[LDA (VWN)] AgCaClSe (space group R-3m): hole effective mass (harmonic mean over directions) = 0.654 mₑ
[r2SCAN meta-GGA] Cd4HgSSe4 (space group Imm2): hole effective mass (harmonic mean over directions) = 0.243 mₑ
[MS-PBEl] NbS4Sc (space group C2/m) (remark: doubtful): hole effective mass (harmonic mean over directions) = 1.107 mₑ
[TASK] Al2AsBP2 (space group I-4m2): hole effective mass (harmonic mean over directions) = 0.308 mₑ
[HISS] MgCu2GeTe4 (space group I-42m): hole effective mass (harmonic mean over directions) = 0.241 mₑ
[r2SCAN meta-GGA] Cd3HgMg2Te6 (space group P3m1): hole effective mass (harmonic mean over directions) = 0.228 mₑ
[WC] Na3AuO (space group Pm-3m): hole effective mass (harmonic mean over directions) = 0.583 mₑ, arithmetic mean of the Voigt and Reuss shear moduli = 26.47 GPa, Young's modulus (Voigt–Reuss–Hill average) = 65.90 GPa, C11 = 84.05 GPa, C12 = 22.60 GPa
[TASK] Ba2I2MgO2 (space group I4/mmm) (remark: doubtful): hole effective mass (harmonic mean over directions) = 1.008 mₑ